Relaxed structures from a DFT study of N on O's site near the interface of SiO2 on the polar faces of GaN

They can include metastable forms and reference structures, such as a clean host or a free molecule. Learned potentials proposed many of the starting structures, and made any amorphous part.

A periodic cell (Ga79H6N76O72Si33, charge -1), relaxed in r2SCAN:
266
Lattice="11.4786 0 0 -0.4415 11.4701 0 0.483 -0.349 25.1699" pbc="T T T"
N 8.464 7.186 0.447
N 2.309 8.839 0.455
N 4.596 11.105 0.625
N 9.386 4.172 0.705
N 3.223 5.718 0.736
N 0.127 6.469 0.733
N 5.404 7.992 0.699
N 6.248 4.866 0.764
N 10.711 9.549 0.834
N 7.72 10.338 0.842
N 1.89 0.446 0.868
N 10.312 1.177 0.918
N 7.2 1.908 0.916
N 1.011 3.45 0.869
N 4.113 2.705 0.993
Ga 10.247 7.718 1.249
Ga 4.076 9.336 1.244
Ga 8.018 5.43 1.26
Ga 1.886 7.052 1.29
Ga 7.207 8.523 1.309
Ga 1.031 10.071 1.336
Ga 6.761 0.093 1.409
Ga 3.719 0.865 1.382
Ga 11.126 4.726 1.379
Ga 4.998 6.186 1.394
Ga 0.562 1.683 1.523
Ga 8.978 2.421 1.455
Ga 5.884 3.169 1.549
Ga 2.765 3.978 1.46
Ga 9.451 10.871 1.503
N 10.248 7.744 3.245
N 4.096 9.287 3.241
N 11.147 4.691 3.334
N 8.06 5.466 3.259
N 4.988 6.223 3.333
N 1.901 7.016 3.27
N 7.193 8.501 3.273
N 1.022 10.036 3.298
N 6.755 0.084 3.365
N 3.681 0.855 3.358
N 0.582 1.641 3.44
N 8.951 2.405 3.406
N 2.769 3.945 3.39
N 9.416 10.811 3.426
N 5.872 3.157 3.46
Ga 0.118 6.493 3.921
Ga 5.421 8.016 3.945
Ga 1.913 0.34 3.994
Ga 10.286 1.131 4.049
Ga 7.192 1.861 4.038
Ga 4.087 2.644 4.031
Ga 1 3.439 4.017
Ga 9.372 4.208 3.981
Ga 6.319 4.964 4.005
Ga 3.219 5.737 3.975
Ga 8.506 7.229 3.951
Ga 2.352 8.785 3.957
Ga 10.741 9.506 3.966
Ga 7.637 10.273 3.993
Ga 4.549 11.043 3.994
N 1.901 0.327 5.944
N 1.001 3.408 5.943
N 9.368 4.191 5.93
N 3.235 5.712 5.918
N 0.128 6.476 5.891
N 8.504 7.227 5.913
N 5.433 7.999 5.917
N 2.359 8.782 5.914
N 10.749 9.507 5.919
N 7.637 10.264 5.947
N 10.284 1.104 5.992
N 7.174 1.852 5.972
N 4.083 2.639 5.977
N 6.307 4.948 5.951
N 4.555 11.035 5.955
Ga 11.15 4.678 6.543
Ga 1.912 6.991 6.526
Ga 6.766 0.062 6.622
Ga 3.66 0.835 6.592
Ga 0.595 1.616 6.589
Ga 8.937 2.393 6.567
Ga 5.866 3.158 6.592
Ga 2.755 3.94 6.58
Ga 8.055 5.461 6.62
Ga 4.991 6.223 6.61
Ga 10.266 7.74 6.564
Ga 7.191 8.492 6.617
Ga 4.122 9.255 6.616
Ga 1.019 10.025 6.609
Ga 9.41 10.758 6.588
N 1.94 6.988 8.447
N 3.656 0.826 8.539
N 0.605 1.595 8.537
N 8.915 2.372 8.489
N 5.856 3.146 8.537
N 2.725 3.938 8.515
N 11.147 4.644 8.476
N 10.256 7.732 8.511
N 9.426 10.728 8.537
N 6.781 0.042 8.58
N 8.035 5.444 8.576
N 4.998 6.208 8.571
N 7.202 8.48 8.577
N 4.144 9.241 8.585
N 1.024 10.02 8.582
Ga 10.267 1.092 9.046
Ga 0.163 6.457 8.999
Ga 4.056 2.656 9.098
Ga 9.375 4.146 9.131
Ga 7.164 1.85 9.191
Ga 0.978 3.385 9.202
Ga 3.216 5.705 9.198
Ga 2.354 8.731 9.19
Ga 10.752 9.47 9.249
Ga 4.556 11.052 9.191
Ga 1.912 0.331 9.256
Ga 6.27 4.908 9.273
Ga 8.509 7.215 9.268
Ga 5.479 7.958 9.293
Ga 7.682 10.234 9.285
N 0.239 6.448 10.848
N 10.225 1.088 10.917
N 3.992 2.683 10.978
N 7.118 1.827 11.145
N 9.365 4.113 11.051
N 3.22 5.686 11.115
N 2.401 8.733 11.14
N 0.903 3.345 11.213
N 8.518 7.172 11.234
N 7.759 10.209 11.246
N 4.545 11.071 11.167
N 1.927 0.345 11.29
N 6.221 4.864 11.278
N 5.514 7.966 11.309
N 10.806 9.406 11.28
Ga 11.114 4.761 11.583
Ga 4.167 9.258 11.593
Ga 0.421 1.492 11.737
Ga 8.921 2.339 11.672
Ga 10.364 7.502 11.703
Ga 9.539 10.815 11.746
Ga 6.818 0.016 11.835
Ga 3.75 0.968 11.774
Ga 5.728 3.029 11.769
Ga 2.715 3.922 11.811
Ga 8.034 5.348 11.783
Ga 1.89 6.925 11.794
Ga 1.105 9.972 11.925
Ga 4.91 6.187 11.972
Ga 7.31 8.447 12.239
O 10.669 5.952 13.005
O 10.95 0.313 13.219
O 4.875 1.95 13.235
H 2.704 3.862 13.335
H 1.609 6.872 13.29
O 8.905 1.972 13.44
O 6.175 10.81 13.475
O 8.26 5.079 13.551
O 1.426 9.899 13.694
O 4.687 6.267 13.78
N 7.469 8.501 14.141
Si 9.639 5.567 14.219
Si 9.787 0.913 14.268
Si 7.117 10.111 14.637
O 6.009 3.709 14.713
O 3.123 8.13 14.689
O 8.459 11.115 14.725
Si 4.956 2.469 14.807
Si 2.4 9.562 14.914
O 10.281 4.335 14.998
O 9.556 6.969 14.984
O 3.568 10.7 14.952
Si 3.808 6.704 15.057
O 2.693 5.523 15.335
O 3.528 2.973 15.365
O 10.532 1.692 15.47
O 7.085 6.163 15.607
O 1.007 3.385 15.726
Si 8.17 7.476 15.71
O 5.463 1.27 15.753
Si 10.898 3.2 15.946
Si 6.715 4.609 15.891
O 6.081 10.319 15.905
Si 2.464 4.04 15.957
Si 4.717 11.16 16.013
O 1.643 9.558 16.328
O 8.24 9.042 16.378
O 7.919 3.678 16.464
O 4.576 6.969 16.487
O 10.642 10.101 16.827
O 5.585 4.66 17.081
O 8.723 6.91 17.311
O 10.297 3.382 17.449
Si 9.114 9.965 17.367
O 2.56 4.151 17.549
Si 0.578 9.674 17.51
O 4.1 10.938 17.495
O 8.748 -0.107 17.59
Si 5.175 6.097 17.736
Si 8.714 3.494 17.874
O 0.511 8.236 18.275
O 6.45 6.68 18.546
Si 8.061 6.363 18.647
O 1.045 10.83 18.571
O 8.257 2.175 18.702
O 8.373 4.761 18.81
Si 8.026 0.585 18.878
Si 2.724 4.939 18.931
O 4.021 5.896 18.851
O 9.353 9.45 18.896
Si 4.894 -0.109 19.014
O 6.466 0.239 19.032
O 4.094 1.269 19.346
O 1.438 5.876 19.258
Si 0.97 7.396 19.587
O 2.958 3.755 19.998
O 4.05 10.12 20.012
Si 1.267 -0.06 20.075
O 8.597 6.962 20.065
O 8.69 -0.048 20.234
O 2.246 8.16 20.225
O 1.699 1.49 20.263
Si 3.174 2.192 20.315
Si 9.422 10.311 20.272
O 11.207 -0.281 20.474
O 11.194 7.311 20.623
Si 2.892 9.454 20.948
Si 9.665 7.538 21.115
O 1.747 10.586 21.119
O 9.375 9.128 21.373
O 3.953 2.248 21.733
O 5.359 0.053 22.344
O 3.259 8.949 22.464
O 9.478 6.788 22.58
Si 4.831 1.483 22.83
O 5.709 8.959 23.444
O 4.926 4.474 23.517
O 11 4.686 23.533
O 1.151 7.632 23.51
O 6.047 2.231 23.615
O 9.824 2.249 23.603
O 8.355 4.418 23.646
O 2.324 4.997 23.586
O 6.932 6.555 23.64
O 7.79 -0.252 23.807
O 1.13 1.174 23.752
O 4.24 6.905 23.816
Si 8.501 7.038 23.845
O 8.316 8.633 23.81
Si 2.316 8.689 23.779
O 9.916 10.648 23.836
Ga 5.598 10.704 23.795
Ga 0.784 5.895 23.942
O 1.646 10.178 23.897
O 3.707 1.01 23.973
Si 9.793 3.782 24.049
Ga 6.601 3.998 23.988
Ga 10.86 0.889 24.114
Si 3.771 5.364 24.109
Si 5.708 7.548 24.101
Si 8.447 10.159 24.239
Si 2.317 0.258 24.277
H 1.512 3.04 25.016
H 11.145 9.327 24.988
H 7.646 1.527 25.06
H 4.68 2.374 25.149

A periodic cell (Ga79H6N76O72Si33, charge -1), relaxed in r2SCAN:
266
Lattice="11.4786 0 0 -0.4415 11.4701 0 0.483 -0.349 25.1699" pbc="T T T"
N 2.28 8.846 0.412
N 8.435 7.197 0.493
N 4.562 11.106 0.6
N 9.353 4.178 0.682
N 6.222 4.869 0.728
N 3.192 5.724 0.7
N 0.091 6.476 0.694
N 5.384 7.995 0.673
N 1.86 0.46 0.814
N 0.977 3.462 0.835
N 10.683 9.557 0.806
N 7.688 10.344 0.831
N 10.283 1.185 0.893
N 7.165 1.916 0.886
N 4.074 2.713 0.952
Ga 10.226 7.729 1.242
Ga 4.042 9.333 1.208
Ga 7.985 5.425 1.258
Ga 1.851 7.057 1.253
Ga 7.169 8.535 1.317
Ga 1.003 10.086 1.299
Ga 6.728 0.105 1.386
Ga 3.68 0.875 1.35
Ga 8.944 2.427 1.426
Ga 2.727 3.988 1.432
Ga 11.092 4.734 1.354
Ga 4.966 6.187 1.362
Ga 0.535 1.695 1.49
Ga 5.844 3.175 1.514
Ga 9.425 10.882 1.48
N 8.017 5.472 3.242
N 1.856 7.029 3.235
N 10.212 7.756 3.223
N 4.045 9.298 3.2
N 6.707 0.106 3.338
N 3.627 0.875 3.321
N 11.105 4.704 3.309
N 4.941 6.232 3.297
N 7.147 8.515 3.264
N 0.981 10.057 3.262
N 0.541 1.66 3.405
N 8.911 2.421 3.37
N 5.821 3.174 3.424
N 2.719 3.959 3.362
N 9.376 10.828 3.398
Ga 3.171 5.75 3.949
Ga 0.077 6.502 3.902
Ga 8.469 7.237 3.922
Ga 5.364 8.027 3.908
Ga 2.301 8.798 3.926
Ga 10.7 9.521 3.934
Ga 4.491 11.06 3.946
Ga 1.861 0.36 3.974
Ga 10.244 1.152 4.017
Ga 7.152 1.891 4.005
Ga 4.038 2.661 4.003
Ga 0.953 3.451 4.005
Ga 9.333 4.216 3.966
Ga 6.271 4.978 3.977
Ga 7.593 10.297 3.961
N 1.828 0.356 5.926
N 7.132 1.904 5.933
N 4.024 2.663 5.948
N 0.941 3.421 5.935
N 9.322 4.202 5.913
N 6.249 4.977 5.918
N 3.175 5.728 5.891
N 0.076 6.489 5.867
N 8.462 7.235 5.873
N 5.358 8.015 5.869
N 2.293 8.798 5.885
N 10.694 9.524 5.878
N 7.578 10.294 5.909
N 4.474 11.06 5.898
N 10.231 1.131 5.951
Ga 6.683 0.115 6.528
Ga 11.095 4.698 6.542
Ga 1.853 7.005 6.508
Ga 10.22 7.762 6.536
Ga 7.129 8.497 6.526
Ga 9.368 10.792 6.538
Ga 3.588 0.864 6.563
Ga 0.515 1.636 6.607
Ga 8.902 2.406 6.571
Ga 5.805 3.191 6.56
Ga 2.692 3.96 6.571
Ga 8.004 5.47 6.588
Ga 4.928 6.241 6.58
Ga 4.057 9.281 6.568
Ga 0.953 10.048 6.581
N 1.873 7.001 8.431
N 6.663 0.138 8.456
N 3.567 0.864 8.512
N 8.894 2.383 8.501
N 5.78 3.198 8.501
N 2.651 3.965 8.508
N 11.084 4.674 8.475
N 7.978 5.451 8.539
N 4.926 6.233 8.544
N 10.209 7.759 8.482
N 7.127 8.477 8.46
N 4.068 9.279 8.541
N 0.941 10.048 8.547
N 9.371 10.757 8.468
N 0.495 1.614 8.564
Ga 0.098 6.479 9.011
Ga 7.565 10.295 9.018
Ga 7.115 1.923 9.131
Ga 3.99 2.69 9.077
Ga 9.319 4.17 9.148
Ga 2.266 8.757 9.137
Ga 4.482 11.097 9.121
Ga 1.818 0.356 9.239
Ga 10.18 1.059 9.177
Ga 0.901 3.406 9.22
Ga 3.154 5.728 9.199
Ga 8.454 7.235 9.179
Ga 5.413 7.994 9.211
Ga 10.667 9.508 9.244
Ga 6.214 4.948 9.252
N 0.169 6.474 10.871
N 7.501 10.302 10.862
N 3.93 2.716 10.968
N 10.114 0.953 11.089
N 7.086 1.952 11.062
N 9.303 4.156 11.074
N 3.173 5.72 11.129
N 8.451 7.214 11.131
N 2.297 8.761 11.074
N 4.459 11.115 11.135
N 1.843 0.365 11.244
N 0.824 3.371 11.213
N 5.431 8.019 11.245
N 6.171 4.922 11.262
N 10.707 9.439 11.279
Ga 4.05 9.293 11.481
Ga 6.746 0.129 11.614
Ga 11.043 4.795 11.618
Ga 3.631 0.989 11.672
Ga 8.884 2.349 11.733
Ga 5.677 3.083 11.749
Ga 10.281 7.556 11.693
Ga 0.345 1.513 11.843
Ga 2.638 3.945 11.812
Ga 7.979 5.412 11.785
Ga 1.828 6.966 11.788
Ga 7.258 8.63 11.857
Ga 1.021 10.017 11.91
Ga 9.181 10.579 11.86
Ga 4.879 6.239 11.959
O 10.605 6.057 13.065
O 4.916 2.17 13.262
H 2.631 3.891 13.341
H 1.65 6.965 13.306
N 8.19 9.493 13.296
O 6.975 0.223 13.379
O 11.405 0.846 13.514
O 9.226 2.355 13.511
O 8.167 5.378 13.589
O 1.651 9.887 13.614
O 4.896 6.452 13.788
Si 9.575 5.701 14.282
Si 7.444 10.694 14.274
Si 10.09 1.296 14.38
O 9.165 0.054 14.877
Si 5.031 2.513 14.855
O 3.231 8.14 14.889
Si 2.506 9.585 14.928
O 6.116 3.735 14.975
O 3.726 10.667 14.979
Si 4.023 6.752 15.114
O 10.148 4.512 15.185
O 9.584 7.025 15.231
O 2.926 5.563 15.303
O 3.572 2.977 15.409
O 6.355 10.353 15.484
O 5.544 1.267 15.744
O 10.605 1.974 15.756
O 1.03 3.747 15.806
Si 4.982 11.124 15.909
Si 2.585 4.133 15.967
Si 10.95 3.491 16.134
O 7.422 5.949 16.082
Si 6.846 4.415 16.247
O 1.617 9.662 16.274
O 4.854 6.892 16.544
Si 8.564 7.072 16.469
O 8.226 8.639 16.75
O 7.98 3.419 16.817
O 10.569 9.951 16.87
O 5.701 4.57 17.394
O 2.777 4.261 17.544
Si 0.573 9.643 17.483
Si 9.095 9.77 17.533
O 4.583 10.805 17.458
O 10.424 3.651 17.682
O 8.193 11.099 17.754
Si 5.34 6.079 17.884
O 9.182 6.559 17.883
Si 8.885 3.371 18.17
O 0.593 8.193 18.245
O 1.01 10.808 18.543
O 6.663 6.619 18.699
O 8.686 1.959 18.924
Si 5.035 -0.128 18.988
Si 2.867 4.98 18.959
O 4.143 5.989 18.966
Si 8.126 0.451 19.072
Si 8.179 6.123 19.088
O 9.485 9.318 19.053
O 4.08 1.186 19.174
O 8.342 4.512 19.201
O 6.537 0.402 19.265
O 1.552 5.872 19.271
Si 1.047 7.38 19.58
Si 1.315 -0.047 20.041
O 3.08 3.735 19.952
O 4.136 10.099 19.967
O 1.741 1.51 20.169
Si 3.247 2.15 20.199
O 2.29 8.193 20.209
O 8.728 -0.265 20.408
Si 9.556 10.213 20.407
O 11.275 -0.276 20.523
O 8.633 6.804 20.471
O 11.283 7.216 20.634
Si 2.965 9.478 20.926
O 1.848 10.64 21.065
Si 9.84 7.468 21.317
O 9.607 9.058 21.527
O 4.054 2.17 21.594
O 5.336 -0.002 22.344
O 3.276 8.959 22.449
Si 4.843 1.454 22.784
O 9.7 6.794 22.818
O 5.729 8.94 23.405
O 4.902 4.441 23.498
O 11.045 4.584 23.521
O 2.31 5.024 23.539
O 1.146 7.631 23.459
O 6.054 2.213 23.562
O 9.757 2.223 23.595
O 8.351 4.416 23.607
O 6.973 6.552 23.63
O 1.091 1.179 23.701
Si 2.297 8.701 23.742
O 7.766 -0.256 23.794
O 4.268 6.886 23.774
O 8.306 8.63 23.804
O 1.629 10.193 23.839
O 9.89 10.649 23.826
Ga 5.582 10.675 23.796
O 3.665 1.056 23.899
Ga 0.75 5.892 23.905
Si 8.528 7.045 23.918
Si 9.774 3.762 24.028
Ga 6.593 3.985 23.953
Ga 10.831 0.89 24.094
Si 3.759 5.361 24.075
Si 5.726 7.535 24.073
Si 2.292 0.276 24.222
Si 8.423 10.16 24.234
H 7.613 1.531 25.029
H 1.472 3.061 24.981
H 11.109 9.33 24.959
H 4.625 2.386 25.106

A periodic cell (Ga79H6N76O72Si33, net moment 1 μB), relaxed in r2SCAN:
266
Lattice="11.4786 0 0 -0.4415 11.4701 0 0.483 -0.349 25.1699" pbc="T T T"
N 2.293 8.869 0.435
N 8.45 7.222 0.511
N 4.583 11.133 0.602
N 9.371 4.202 0.697
N 6.24 4.9 0.744
N 3.214 5.753 0.713
N 0.109 6.5 0.712
N 5.402 8.031 0.684
N 1.877 0.48 0.846
N 1 3.487 0.847
N 10.699 9.582 0.825
N 7.711 10.374 0.843
N 10.305 1.208 0.905
N 7.187 1.944 0.896
N 4.099 2.741 0.965
Ga 4.063 9.367 1.218
Ga 8.005 5.451 1.267
Ga 1.871 7.081 1.263
Ga 10.244 7.754 1.254
Ga 7.188 8.568 1.325
Ga 1.018 10.109 1.319
Ga 6.747 0.132 1.386
Ga 3.707 0.901 1.35
Ga 8.966 2.45 1.436
Ga 2.752 4.015 1.435
Ga 11.113 4.758 1.36
Ga 4.988 6.221 1.37
Ga 0.554 1.722 1.502
Ga 5.869 3.204 1.524
Ga 9.444 10.908 1.493
N 1.887 7.061 3.246
N 10.24 7.79 3.241
N 4.079 9.332 3.218
N 6.74 0.135 3.345
N 3.666 0.905 3.331
N 11.136 4.737 3.317
N 8.048 5.509 3.255
N 4.975 6.27 3.31
N 7.178 8.551 3.277
N 1.01 10.085 3.28
N 0.572 1.692 3.421
N 8.94 2.451 3.388
N 5.856 3.204 3.437
N 2.755 3.992 3.368
N 9.406 10.86 3.416
Ga 3.204 5.784 3.946
Ga 0.109 6.536 3.902
Ga 8.496 7.274 3.934
Ga 5.401 8.063 3.92
Ga 2.337 8.83 3.929
Ga 10.731 9.554 3.945
Ga 1.901 0.391 3.968
Ga 10.277 1.184 4.025
Ga 7.179 1.914 4.011
Ga 4.071 2.693 4.003
Ga 0.988 3.488 3.998
Ga 9.365 4.253 3.962
Ga 6.303 5.01 3.978
Ga 7.624 10.33 3.97
Ga 4.532 11.094 3.96
N 1.884 0.389 5.923
N 7.164 1.923 5.947
N 0.987 3.469 5.93
N 9.362 4.25 5.912
N 6.292 5.009 5.924
N 3.217 5.769 5.893
N 0.117 6.529 5.874
N 8.495 7.283 5.896
N 5.412 8.057 5.892
N 2.339 8.836 5.892
N 10.737 9.565 5.897
N 7.624 10.332 5.925
N 4.534 11.098 5.924
N 10.276 1.17 5.971
N 4.066 2.7 5.954
Ga 8.93 2.458 6.541
Ga 11.138 4.74 6.531
Ga 1.896 7.045 6.504
Ga 10.262 7.798 6.533
Ga 9.404 10.825 6.545
Ga 6.744 0.136 6.57
Ga 3.641 0.899 6.56
Ga 0.582 1.679 6.571
Ga 5.847 3.223 6.557
Ga 2.739 4.001 6.559
Ga 8.043 5.513 6.585
Ga 4.972 6.278 6.569
Ga 7.177 8.553 6.563
Ga 4.101 9.319 6.572
Ga 1.004 10.088 6.576
N 1.921 7.047 8.432
N 6.753 0.14 8.529
N 3.634 0.901 8.515
N 0.593 1.669 8.53
N 8.915 2.453 8.469
N 5.834 3.228 8.505
N 2.708 4.011 8.501
N 11.133 4.719 8.475
N 8.022 5.504 8.545
N 4.978 6.271 8.532
N 10.257 7.801 8.484
N 7.187 8.555 8.525
N 4.117 9.319 8.549
N 9.424 10.81 8.494
N 1.004 10.094 8.554
Ga 10.256 1.167 9.029
Ga 0.151 6.525 9.003
Ga 7.158 1.951 9.134
Ga 4.04 2.729 9.07
Ga 9.364 4.223 9.128
Ga 2.323 8.796 9.142
Ga 4.537 11.132 9.135
Ga 1.895 0.398 9.231
Ga 0.965 3.462 9.19
Ga 6.256 4.984 9.236
Ga 3.205 5.774 9.181
Ga 8.505 7.279 9.181
Ga 5.451 8.026 9.197
Ga 10.735 9.545 9.213
Ga 7.664 10.336 9.161
N 10.215 1.166 10.909
N 0.216 6.529 10.868
N 3.978 2.759 10.956
N 7.122 1.961 11.083
N 9.35 4.21 11.066
N 3.217 5.767 11.108
N 8.503 7.256 11.14
N 2.361 8.801 11.091
N 7.719 10.364 11.105
N 4.529 11.149 11.134
N 0.888 3.431 11.215
N 5.471 8.044 11.211
N 1.916 0.409 11.29
N 6.208 4.955 11.252
N 10.78 9.49 11.252
Ga 4.117 9.332 11.479
Ga 11.095 4.851 11.605
Ga 6.798 0.16 11.695
Ga 3.734 1.049 11.746
Ga 0.416 1.572 11.706
Ga 8.92 2.421 11.668
Ga 5.714 3.12 11.73
Ga 10.329 7.603 11.674
Ga 9.512 10.887 11.721
Ga 2.706 4 11.799
Ga 8.012 5.451 11.76
Ga 1.882 7.002 11.79
Ga 7.263 8.59 11.872
Ga 1.085 10.036 11.918
Ga 4.909 6.269 11.954
O 10.626 6.064 13.056
O 10.928 0.322 13.216
O 4.882 2.075 13.222
H 2.716 3.954 13.325
H 1.686 6.952 13.303
O 9.01 2.105 13.449
O 6.747 -0.02 13.465
O 8.168 5.377 13.558
N 7.686 9.124 13.607
O 1.492 9.806 13.663
O 4.849 6.433 13.784
Si 9.592 5.633 14.246
Si 9.861 1.027 14.29
Si 7.133 10.518 14.475
Si 4.966 2.47 14.821
O 8.929 -0.14 14.926
O 6.074 3.676 14.884
O 3.218 8.142 14.899
Si 2.403 9.539 14.948
O 10.11 4.319 15.003
O 3.545 10.708 14.981
Si 3.985 6.735 15.118
O 3.516 2.967 15.338
O 2.873 5.554 15.327
O 9.63 6.892 15.268
O 10.692 1.774 15.455
O 0.994 3.653 15.695
O 6.102 10.295 15.715
O 5.434 1.252 15.767
Si 2.525 4.1 15.939
Si 10.921 3.299 15.952
O 7.41 5.864 16.047
Si 4.736 11.134 16
Si 6.799 4.342 16.177
O 1.545 9.582 16.306
O 4.839 6.848 16.535
Si 8.549 6.98 16.454
O 7.912 3.309 16.723
O 8.194 8.556 16.674
O 10.51 9.907 16.875
O 5.641 4.49 17.308
O 10.367 3.401 17.49
O 2.669 4.164 17.524
Si 0.507 9.62 17.517
Si 9.031 9.683 17.51
O 4.251 10.84 17.511
O 8.111 10.998 17.713
Si 5.302 5.988 17.856
O 9.156 6.507 17.878
Si 8.838 3.235 18.062
O 0.531 8.194 18.31
O 0.937 10.82 18.539
O 6.636 6.48 18.685
O 8.603 1.851 18.849
Si 2.784 4.915 18.93
O 4.092 5.882 18.918
Si 4.896 -0.142 19.043
Si 8.028 0.352 19.022
O 9.387 9.222 19.03
O 8.369 4.4 19.098
Si 8.164 6.01 19.068
O 6.437 0.319 19.174
O 1.488 5.84 19.217
O 4.005 1.192 19.29
Si 1.006 7.335 19.604
O 2.945 3.702 19.967
O 4.05 10.078 20.019
Si 1.215 -0.097 20.063
O 1.65 1.451 20.267
Si 3.137 2.138 20.292
O 2.274 8.098 20.25
Si 9.452 10.134 20.378
O 8.17 11.112 20.366
O 8.619 6.66 20.466
O 10.718 11.13 20.488
O 11.25 7.159 20.661
Si 2.887 9.42 20.954
O 1.714 10.529 21.068
Si 9.791 7.394 21.311
O 9.509 8.981 21.496
O 3.954 2.213 21.681
O 5.35 0.052 22.329
O 3.252 8.964 22.478
Si 4.829 1.487 22.809
O 9.673 6.772 22.83
O 5.734 8.97 23.401
O 4.92 4.485 23.5
O 11.06 4.598 23.536
O 1.129 7.655 23.497
O 6.043 2.248 23.58
O 9.772 2.239 23.613
O 8.361 4.428 23.627
O 2.325 5.051 23.555
O 1.115 1.203 23.725
O 6.974 6.574 23.651
O 7.783 -0.234 23.8
O 4.273 6.923 23.795
O 8.318 8.648 23.828
Si 2.287 8.716 23.779
Ga 5.595 10.709 23.777
O 9.907 10.666 23.824
O 3.695 1.035 23.949
Ga 0.759 5.908 23.921
Si 8.528 7.063 23.94
O 1.622 10.209 23.875
Si 9.787 3.779 24.042
Ga 6.602 4.017 23.965
Ga 10.851 0.906 24.102
Si 3.773 5.394 24.085
Si 5.733 7.57 24.082
Si 8.44 10.182 24.241
Si 2.302 0.288 24.255
H 7.64 1.562 25.04
H 1.493 3.083 24.993
H 11.128 9.355 24.978
H 4.664 2.416 25.12
